Computed values

Task: estimate the r2SCAN+D3(BJ) result for ordered SnPtS3.5Se0.5 in Cm, #8 (uniaxial strain ∥ [100]: +1.5%).
Answer: a-axis lattice constant 13.37 Å, b-axis lattice constant 3.613 Å, c 12.47 Å, mass density 5.888 g/cc, mean NN distance 2.452 Å and shortest Pt–neighbor distance in the first coordination shell 2.387 Å